PdFeOTe (space group No. 129), (100) surface, 7.7 Å film
functional: CHGNet 0.3.0 (machine-learned potential)
surface formation energy: 0.39 J/m²

TiAu2Al (space group No. 123), (110) surface, 6.5 Å film
functional: PET-OMat-S (machine-learned potential)
surface formation energy: 1.07 J/m²

MgV4S8 (space group No. 216), (001) surface, 14.6 Å film
functional: PET-OMat-S+D3(BJ) (machine-learned potential)
surface formation energy: 0.57 J/m²

perovskite NaCoF3, (100) surface, 5.6 Å film
functional: r2SCAN+rVV10
remark: not the ground state; doubtful: it includes the strain energy of another functional's geometry
surface formation energy: 0.70 J/m²

WPd2 (space group Immm), (100) surface, 5.5 Å film
functional: EAM (force field)
surface formation energy: 2.06 J/m²

Ta5W4Pd (space group No. 123), (101) surface, 12.7 Å film
functional: EAM (force field)
surface formation energy: 2.49 J/m²

Ti4MoIr3 (space group No. 139), (100) surface, 8.8 Å film
functional: PBEsol
surface formation energy: 2.51 J/m²

Au2In3 (space group No. 194), (0001) surface, 6.6 Å film
functional: vdW-DF
remark: doubtful: it includes the strain energy of another functional's geometry
surface formation energy: 0.51 J/m²

Sr2MgBi2 (space group Cmc21), (110) surface, 4.7 Å film
functional: optPBE-vdW
remark: doubtful: it includes the strain energy of another functional's geometry
surface formation energy: 0.63 J/m²

FeCo3Pd3 (space group Imm2), (100) surface, 4.0 Å film
functional: PBEsol
surface formation energy: 2.30 J/m²

MgCu2SiSSe3 (space group No. 8), (010) surface, 4.0 Å film
functional: PET-OMat-S+D3(BJ) (machine-learned potential)
surface formation energy: 0.67 J/m²

BeZn3S2Se2 (space group R3m), (11-20) surface, 9.5 Å film
functional: r²SCAN
surface formation energy: 0.47 J/m²

Ag3MnF7 (space group No. 8), (010) surface, 3.5 Å film
functional: PBEsol
surface formation energy: 0.35 J/m²

ordered In0.8Ga0.2Te0.8Se0.2 (space group No. 44), (100) surface, 8.5 Å film
functional: BEEF-vdW
remark: doubtful: it includes the strain energy of another functional's geometry
surface formation energy: 0.21 J/m²

CdZn2STe2 (space group No. 156), (11-20) surface, 8.5 Å film
functional: r²SCAN
surface formation energy: 0.34 J/m²

Ti5Co3Al2 (space group No. 123), (110) surface, 6.1 Å film
functional: PET-OMat-S (machine-learned potential)
surface formation energy: 1.68 J/m²

CoAgCu4 (space group No. 99), (110) surface, 3.7 Å film
functional: HISS
remark: doubtful: it includes the strain energy of another functional's geometry
surface formation energy: 1.23 J/m²

Ga3NPAs (space group No. 44), (100) surface, 7.4 Å film
functional: PET-OMAD-S+D3(BJ) (machine-learned potential)
surface formation energy: 1.02 J/m²

VWAl (space group No. 156), (11-20) surface, 10.8 Å film
functional: vdW-DF-C09
remark: doubtful: it includes the strain energy of another functional's geometry
surface formation energy: 2.97 J/m²

Yb2OS2 (space group No. 14), (010) surface, 13.4 Å film
functional: GAM
remark: doubtful: it includes the strain energy of another functional's geometry
surface formation energy: 1.00 J/m²

CoNi5 (space group No. 10), (001) surface, 12.0 Å film
functional: EAM (force field)
surface formation energy: 2.22 J/m²

Sc2Zn2Al (space group No. 127), (100) surface, 13.4 Å film
functional: AM05
remark: doubtful: it includes the strain energy of another functional's geometry
surface formation energy: 1.74 J/m²

WSTe (space group No. 216), (110) surface, 9.0 Å film
functional: HSE06
remark: doubtful: it includes the strain energy of another functional's geometry
surface formation energy: 0.88 J/m²

Mo2AsS2 (space group No. 11), (010) surface, 9.5 Å film
functional: r2SCAN+rVV10
surface formation energy: 1.48 J/m²

PtPd4Ni4 (space group No. 139), (100) surface, 8.0 Å film
functional: EAM (force field)
surface formation energy: 1.89 J/m²

MgSnP (space group No. 166), (10-11) surface, 7.6 Å film
functional: r2SCAN+SOC
surface formation energy: 0.67 J/m²

HfV2WN2 (space group No. 99), (110) surface, 8.7 Å film
functional: r²SCAN
surface formation energy: 2.00 J/m²

MgIrCoAl (space group F-43m), (110) surface, 16.8 Å film
functional: PET-OMat-S (machine-learned potential)
surface formation energy: 1.73 J/m²

Pd5In2Ge (space group No. 55), (100) surface, 5.6 Å film
functional: r2SCAN+SOC
remark: doubtful: it includes the strain energy of another functional's geometry
surface formation energy: 1.08 J/m²

Sc3Se2S (space group Immm), (100) surface, 9.4 Å film
functional: r²SCAN
surface formation energy: 0.99 J/m²

YScMn2CSi2 (space group No. 8), (010) surface, 3.7 Å film
functional: optB88-vdW
remark: doubtful: it includes the strain energy of another functional's geometry
surface formation energy: 2.27 J/m²

RbAgO2 (space group No. 63), (100) surface, 7.0 Å film
functional: r2SCAN+rVV10
surface formation energy: 0.31 J/m²